Calculated properties

Q: What does hybrid DFT (HSE06) give for the (100) surface plane of ordered Ga0.2Al0.8N [I-4] (3.5 Å thick)?
A: The IP is 6.16 eV.

Task: estimate the rev-vdW-DF2 result for a Mg substitutional on Ca (MgCa) (7-fold site) in Ir3Ca5O12 [P-62m] (1/10 substitution).
Answer: density of states within about 0.4 eV of the Fermi energy 0.540 states/eV per atom